formula	symmetry	case	functional	result
intermetallic Ni$_3$AuSn$_2$	P6$_3$/mmc, #194	(0001) plane strained biaxially by +1.5%	LAK	mean density of states in a window of roughly ±0.4 eV centred on E$_F$ 0.533 states/eV per atom
MgAg$_2$SiTeSe$_3$	Cc, #9	-	r2SCAN	mean density of states in a window of roughly ±0.4 eV centred on E$_F$ 0.364 states/eV per atom; ΔE relative to the Cm ordered structure (67% unlike pairs) 150.0 meV/atom
intermetallic Ni$_9$AuPb$_2$	P4/mmm, #123	-	PBEsol	mean density of states in a window of roughly ±0.4 eV centred on E$_F$ 1.293 states/eV per atom; spin polarisation near the Fermi level -24.30 %; largest on-site spin moment 0.411 Bohr magnetons
cobalt niobium silicide Co$_6$NbSi$_4$	P$\bar{6}$m2, #187	-	PBEsol	mean density of states in a window of roughly ±0.4 eV centred on E$_F$ 0.798 states/eV per atom